First-principles data

Oᵢ× in CuMg₅Zn₄ [P4/mmm, no. 123] (vs. pure elements, 40 atoms/cell) was studied in LDA (remark: doubtful: it includes the strain energy of another functional's geometry), where its formation energy equals -3.44 eV.
Sn_{Ge}× (site 2 of 5) in Ge₅Si₄Sn [Imm2, no. 44] (vs. pure elements, 30 atoms/cell) was studied in LDA (remark: doubtful: it includes the strain energy of another functional's geometry), where its formation energy equals 0.13 eV.
A neutral Zn interstitial in HgZn5Se6 [R3] (24-atom cell) was studied in TM, where its calculated widest gap near the Fermi level equals 0.599 eV and its calculated gap between filled and empty levels equals 0.599 eV.
Within PET-OMat-S (machine-learned potential), Ba8Ir4Cu3Au [R3m] is found to have an energy of mixing from Ba2IrCu and Ba2IrAu in the R3m structure of 6.065 meV/atom.